First-principles data

Task: estimate the PET-OMat-S (machine-learned potential) result for Ga4NP2Bi (space group Pmm2).
Answer: bulk modulus 67 GPa

Q: What does PET-OMat-S (machine-learned potential) give for PbSn₄Se₅ (lead tin selenide) (space group R3̄m)?
A: The polycrystalline shear modulus in the Voigt-Reuss-Hill approximation is 22.71 GPa, the Hill-averaged Young's modulus is 58.63 GPa, the single-crystal elastic constant C11 is 75.49 GPa, the single-crystal elastic constant C12 is 25.12 GPa, the single-crystal elastic constant C13 is 38.89 GPa and the single-crystal elastic constant C33 is 63.68 GPa.

Q: What does SevenNet-l3i5 (machine-learned potential) give for PtPb3SeTe3 (space group R3m) (remark: doubtful: it relaxed to a cell whose proportions differ from the given one's by over 8%)?
A: The minimum optical phonon frequency ω_min at the Γ point (imaginary modes negative) is 23.12 cm⁻¹.

Q: What does hybrid DFT (HSE06) give for Co2WSi3 (space group P-4m2)?
A: The V/N is 13.2 A^3/atom.

Task: estimate the hybrid DFT (HSE06) result for Rh3Hg2Sb (space group P-3m1) (remark: without LO-TO splitting).
Answer: ω_max(Γ) 179 cm⁻¹

Q: What does hybrid DFT (HSE06) give for CoSb2-type IrN₂ (under uniaxial strain of -2.4% in the [010] direction)?
A: The calculated bandgap is 1.10 eV.

Task: estimate the hybrid DFT (HSE06) result for WSnS2Se2 (space group P-3m1) (remark: doubtful: it includes the strain energy of another functional's geometry).
Answer: enthalpy of formation -0.26 eV atom⁻¹

Task: estimate the AM05 result for LiAgIn₂S₄ (lithium silver indium sulfide) (space group I4̄).
Answer: conduction-band effective mass 0.20 m₀